tetragonal Ca-Mg-Ni-Pt compound Ca8Mg2NiPt (P422, No. 89) by r²SCAN → bulk modulus 30 GPa
orthorhombic RbSi3As3 (Pmn2_1, No. 31) by r2SCAN+rVV10 → bulk modulus 30 GPa
monoclinic scandium osmium chloride Sc4OsCl4 (C2/c, No. 15) by r2SCAN+rVV10 → bulk modulus 59 GPa
MgCu6Ga6 (Immm) by r²SCAN → bulk modulus 112 GPa